DFT results

We ran LAK on r²SCAN geometries on an O atom (bonded to 4 In; 3.39 Å from the defect) at interstitial H (charge -1; as a hydroxyl; nearest metals In at 2.3 Å, In at 2.6 Å, In at 2.7 Å, In at 2.8 Å and In at 3.0 Å) in amorphous In2O3 (remark: such values missed their lab check; a learned potential made the glass; it may ionize in a larger cell; metals trap two of the electrons, and in HSE06 such forms are almost never as stable as charge +1; includes a lasting rearrangement of the glass; the sign means little, as η is near 1) and found that its ¹⁷O quadrupole coupling C_Q (eQV_zz/h) is -1.95 MHz.

When the gas-phase dissociative ionization e⁻ + GeCl3(OPh) → GeCl2(OPh)⁺ + Cl + 2 e⁻ is calculated with r²SCAN-D4//ωB97X-D3(BJ) (remark: not checked against measurements), the thermodynamic energy threshold E_thr at 0 K is 11.78 eV.